DFT results

(V_N + H) near the interface of polar-oriented GaN with overlying Si3N4, 1.4 Å into the GaN from interface 1, the Ga face, (0001), of GaN against Si3N4 by HISS (remark: one site in one model; shallow levels aren't counted; the passivant doesn't stay bonded at the defect; the defect moves or rebonds away from this site; a charge that is stable in HSE06 wasn't tried in r2SCAN; its depth differs with its charge) => thermodynamically stable charge state for EF at the GaN valence band maximum 4 e, most stable defect charge when the Fermi energy is at the bottom of the GaN conduction band -2 e
Ge on Ga's site with added H near the interface of SiO2 on the polar faces of GaN, 3.2 Å into the GaN from interface 1, the Ga face, (0001), of GaN against SiO2 by TASK (remark: one site in one model; shallow levels aren't counted) => thermodynamically stable charge state for EF at the GaN valence band maximum 2 e, most stable defect charge when the Fermi energy is at the bottom of the GaN conduction band 0.00 e
Ga dangling bond (backed by three N) with added SH near the interface of Al2SiO5 on GaN(0001), 0.8 Å into the GaN from interface 1, the Ga face, (0001), of GaN against Al2SiO5 by TASK (remark: one site in one model; shallow levels aren't counted; a lower structure may be missing; the passivant also bonds to other atoms; a nearby site is lower; a lower state of another sort isn't counted; includes a wider rearrangement of the stack; its depth differs with its charge) => thermodynamically stable charge state for EF at the GaN valence band maximum 2 e, most stable defect charge when the Fermi energy is at the bottom of the GaN conduction band 0.00 e